DFT results

Compound, Space group, Case, Method, Remark, Result
Cr5V3, #123, -, DFT-HSE06, -, DOS near EF (about ±0.2 eV) 0.484 states/eV per atom
ScAl5N6, P31m, -, GW (G0W0 from r²SCAN), -, calculated E_gap 5.6 eV
AtK2LaO6, #225, -, TASK, -, effective mass of electrons 0.42 m₀
AgPd2Sc4, -, "thin (0001)-oriented layer, with a thickness of about 15 Å, orientation given in the ordered crystal's own axes", DFT-PBEsol, -, E_vac − EF 2.8 eV
GeLi4S6Si, #8, -, DFT-HSE06, doubtful: it includes the strain energy of another functional's geometry, enthalpy of mixing ΔH_mix from the Imm2 end members Li2GeS3 and Li2SiS3 -0.861 meV per atom
Ni2Te3Ti, #11, "neutral titanium-on-tellurium antisite defect (next to 2 Ni and 2 Ti), 24-atom cell, μi = μi(pure element)", DFT-r2SCAN, doubtful: it includes the strain energy of another functional's geometry, defect formation energy 2.7 eV
CoF6Pt, #163, -, PET-OMat-S (machine-learned potential), -, Hill-averaged shear modulus GH 26.82 GPa; Young's modulus (Voigt–Reuss–Hill average) 67.30 GPa; c11 67.04 GPa; c12 25.32 GPa; c13 36.62 GPa; c33 88.94 GPa
(100) As2MnNiSr surface, #119, 8.0 Å thick, DFT (LDA), -, magnetization M 0.4 Bohr magnetons per atom
Nb4Cr2RuPd, Pm, -, DFT-PBEsol, -, theoretical density 9.268 g cm⁻³; mean NN distance 2.517 angstrom; unit-cell edge length a 4.932 angstrom; unit cell dimension b 5.017 angstrom; unit-cell edge length c 4.946 angstrom; β (conventional cell) 90.25 deg
(11-20) Al2As3Ga3N2 surface, #160, 7.3 Å thick, HSE03, doubtful: it includes the strain energy of another functional's geometry, surface energy σ 0.1 J/m²
Al2NPTi6, #12, -, DFT-PBEsol, -, longitudinal sound speed in the polycrystalline material 7.459 km s⁻¹; transverse sound velocity vt of the polycrystalline aggregate 4.261 km s⁻¹; elastic-constant Debye temperature TD 572.1 K
Br5Cs2ITh, #107, -, DFT-HSE06, -, unit-cell edge length a 8.209 angstrom; unit-cell edge length c 11.78 angstrom
Ge3HfPRh6, #187, "gallium substitutional on germanium, 1/9 substitution", optB88-vdW, doubtful: it includes the strain energy of another functional's geometry, substitutional energy -0.3 eV
lutetium orthovanadate (LuVO4), -, "thin (001)-oriented layer, approximately 8 Å thick, indexed in the ordered unit cell, with Se on the outermost O sites", DFT-HSE06, -, DOS near EF (about ±0.2 eV) 0.100 states/eV per atom; DOS spin polarization near EF 39.57 %; maximum spin magnetic moment on a single atom 0.847 μ_B
Ag4AuSn, #38, -, DFT-HSE06, -, calculated E_gap 0.0 eV
Al3BaCu2, #191, "nickel substitutional on copper, 1/12 substitution", DFT-HSE06, -, DOS near EF (about ±0.4 eV) 0.311 states/eV per atom
(010) CaIrO4 surface, #14, 5.1 Å thick, HSE12s, -, maximum spin magnetic moment on a single atom 0.405 μ_B
CoGeTi, #157, "antimony substitutional on germanium (next to 6 Co and 3 Ti), 1/9 substitution", DFT-PBEsol, -, unit-cell edge length a 6.109 angstrom; unit-cell edge length c 3.771 angstrom; average distance from the impurity site to the 9 nearest atoms 2.598 angstrom; lattice volume change on a per-atom basis 2.200 %
C5Hf5NTi, #10, "neutral nitrogen self-interstitial, 24-atom cell, μi = μi(pure element)", DFT-PBEsol, -, defect formation energy 3.0 eV
(010) Co3Mn2Si surface, #65, 17.9 Å thick, DFT-PBEsol, -, DOS near EF (about ±0.2 eV) 0.622 states/eV per atom; DOS spin polarization near EF 60.18 %; maximum spin magnetic moment on a single atom 3.443 μ_B
C15 NbCr2, Fd-3m, "Pt substituting for Nb, 1 in 8", DFT-HSE06, -, substitutional energy -0.6 eV
nickel antimonate (NiSb2O6), #136, -, DFT-PBEsol, without LO-TO splitting, maximum zone-center phonon frequency (no LO-TO splitting) 741 1/cm
Ag3AuSe2, #155, -, DFT-r2SCAN, -, unit-cell edge length a 7.376 angstrom; unit-cell edge length c 8.516 angstrom
(001) PRhTa surface, #62, 7.1 Å thick, vdW-DF2, -, E_vac − EF 4.6 eV